Simulation summary

Calculations on the 16 O atoms (those within 4 Å of the defect) at an O vacancy with one H 2.2 Å away (charge -1; as H on metal; the missing O was bonded to 1 Ga and 2 Zn; the metals nearest to the vacant site are Zn at 1.6 Å, Ga at 1.7 Å, Zn at 1.7 Å, Zn at 2.7 Å and Zn at 3.3 Å) in am-InGaZnO4 with DFT-r2SCAN (remark: not checked against measurements; a learned potential made the glass; it may ionize in a larger cell; metals trap two of the electrons, and in HSE06 such forms are almost never as stable as charge +1; without the cell's charged background, about 0.2 eV higher per unit of positive charge) yield an average initial-state O 1s BE shift vs. the same atoms in the defect-free cell of -0.09 eV.
With r2SCAN ΔSCF, we obtain for the La_Hf-Al_Zr associate in HfZrO4 in Pc, monoclinic (polar orthorhombic phase, Hf and Zr in alternate (001) planes, charge -2, atom: Al with 5 O at 1.81 to 2.01 Å, part of the defect) (remark: such values missed their lab check, which had only other elements) an Al 2p core-level binding energy shift relative to substitutional Al on the Hf site in charge state -1 of -0.24 eV, an Al 2p BE shift due to initial-state effects, relative to the Al-on-Hf defect at q = -1 of -0.26 eV and a final-state contribution to the Al 2p core-level shift relative to Al on the Hf site in charge state -1 of 0.02 eV.
Calculations on the band of the skeletal bend at N bonded to two C and two Cu (mixed with the antisymmetric Cu-N stretch of N bonded to two C and two Cu; the lower in wavenumber of 2 such; one mode per cell) at the reacting site after the step SiMe3(NMe2) → SiMe3* + NMe2* on clean Cu(111) surface (0.9 nm² cell) with rev-vdW-DF2 (remark: such values missed their lab check in r2SCAN+rVV10; the product may have lower forms) yield a harmonic vibrational wavenumber ν̃ of 360 cm-1.
Calculations on an O atom (bonded to 3 Ga; 3.76 Å from the defect) at interstitial H (charge -1; as H on metal; nearest metals Ga at 1.5 Å, In at 2.5 Å, Ga at 2.8 Å, Ga at 2.9 Å and Ga at 3.2 Å) in amorphous ternary oxide containing indium and gallium in a mole ratio of 1 to 5 with LAK on r2SCAN geometries (remark: such values missed their lab check; a learned potential made the glass; usually not the lowest form at this charge) yield a nuclear quadrupole coupling constant C_Q of ¹⁷O of 3.30 MHz.
Calculations on an O atom (bonded to 2 Si at 1.61 to 1.65 Å with an angle of 162°; 4.6 Å from the defect's centre; 0.6 Å into the amorphous SiO2 from the interface) at a Si vacancy with added H (charge +1; 3.1 Å into the Si from the interface) in a stack of model 3 of the SiO2/Si(001) interface with r2SCAN ΔSCF on HSE06 geometries (remark: atoms' shifts narrowly missed their lab check; one small model of the interface; atoms move off their sites) yield a core-level shift (CLS) of O 1s from its mean binding energy inside the pristine (defect-free) amorphous SiO2 of 0.18 eV.
With r2SCAN+rVV10 on r2SCAN geometries, we obtain for the recoil ejection of Cl from the surface of hydroxylated monoclinic HfO2(001), with 7.6 bridging OH per nm², then modified (added HCl: 5.7 per nm²) (kick along the outward normal to the Cl atom, which has no covalent bonds to the surface and is outermost, 1.06 nm² cell at 0 K) (remark: not checked against measurements; it's an ion on the surface but leaves neutral, so this includes moving an electron) a rigid dissociation energy for loss of neutral Cl (no atoms relaxed) of 5.63 eV.
With PBEsol on HSE06 geometries, we obtain for C on B's site next to O on N's site in BN in F-43m (charge -1, spin 1/2, about Cs symmetry, nucleus: B with 1 O at 1.52 Å, 2 N at 1.57 Å and 1 C at 1.58 Å, 1.58 Å from the atom with the most spin) a ¹¹B Fermi contact term A_iso of -9.85 MHz, an A_dip(¹¹B) (A∥ = A_iso + 2A_dip) of -1.51 MHz, a boron-11 quadrupole coupling constant (QCC) of -1.61 MHz and an integrated spin magnetization in the atom's Voronoi volume of 0.000 electrons.
With DFT-HSE06, we obtain for Al on C's site next to Mg on C's site in C in Fd-3m (charge 0, spin 1/2, about Cs symmetry, nucleus: Al with 6 C at 1.88 to 2.26 Å and 1 Mg at 2.16 Å, part of the defect, 1.93 Å from the atom with the most spin) (remark: the isotropic part lacks core polarization) an isotropic hyperfine parameter a for ²⁷Al of -74.7 MHz and a ²⁷Al anisotropic hyperfine constant b (A∥ = a + 2b) of 8.81 MHz.